(110) cubic BiRb₃ surface, film thickness 9.5 Å by HSE06 -> mean distance to the closest neighbouring atom 3.742 Å, z_max − z_min of the slab's atomic positions 7.293 Å, separation of the closest pair of atoms 3.630 Å
BiSrNa, (10-10) thin film, ~7 Å thick, indexed on the ordered crystal's axes, outermost Sr replaced by Ca by PBEsol -> mean distance to the closest neighbouring atom 3.149 Å, thickness between the outermost atoms 5.233 Å, distance from a substituted site to the nearest host atom in the film 3.063 Å
Nb6CN2 in P-31m, (10-10) surface, 9.2 Å film by r²SCAN -> mean distance to the closest neighbouring atom 2.103 Å, z_max − z_min of the slab's atomic positions 7.658 Å, separation of the closest pair of atoms 2.000 Å
(100) Rh₂YAs₂ surface in P4/nmm, film thickness 8.3 Å by r²SCAN -> mean distance to the closest neighbouring atom 2.528 Å, z_max − z_min of the slab's atomic positions 7.111 Å, separation of the closest pair of atoms 2.344 Å